formula & symmetry & system & theory & remark & result \\
\hline
copper zirconium nitride (CuZrN$_2$) & R$\bar{3}$m & - & MACE-MPA-0 (machine-learned potential) & without LO-TO splitting & highest-frequency Γ mode without LO–TO splitting 491 1/cm \\
Nb$_2$CN & I4/mmm & - & r²SCAN & - & E$_f$ -0.95 eV/atom \\
niobium vanadium oxide (NbVO$_5$) & Cm & (001)-plane biaxial strain: -2.4% & PBE & - & computed bandgap 1.86 eV \\
palladium(II) selenite & - & nanosheet, +3% equibiaxial in-plane strain & HSE06 & - & computed bandgap 3.12 eV \\
LiSbOS & R3m & - & vdW-DF-C09 & without LO-TO splitting & highest-frequency Γ mode without LO–TO splitting 355 1/cm \\
R-Nb2O5 & C2/m & +1% uniaxial strain along [100] & PBEsol & - & harmonic average of the effective mass of holes over crystal directions 1.944 mₑ; energy relative to the unstrained structure 0.785 meV per atom; uniaxial stress σ (positive in tension) 1.928 GPa \\
bismuth aluminum sulfide (BiAlS$_3$) & R3c & under an applied pressure of 0.5 GPa & HSE06 & - & computed min. direct gap 2.585 eV \\
Al4P2NSb & Pmm2 & - & PBEsol & - & volume per atom 18.7 Å^3/atom \\
indium gallium aluminum arsenide (InGaAlAs$_3$) & P3m1 & - & rSCAN & - & E$_f$ -0.47 eV/atom \\
ordered MoSe$_{0.75}$Te$_{1.25}$ & Pm & - & PBE+D3(BJ) & - & lattice constant a 6.221 Å; unit-cell edge length b 3.374 Å; c lattice constant 13.13 Å; density 7.627 g/cc; average nearest-neighbour interatomic distance 2.621 Å; lattice angle β of the conventional cell 96.21 degrees \\
Co$_2$CuAl$_2$ intermetallic & I4/mmm & - & PBEsol & - & volume per atom 11.8 Å^3/atom \\
ordered W$_{0.5}$Mo$_{0.5}$S$_2$ & - & nanosheet, +2.25% equibiaxial in-plane strain & GFN1-xTB (tight binding) & without LO-TO splitting & highest-frequency Γ mode without LO–TO splitting 418 1/cm \\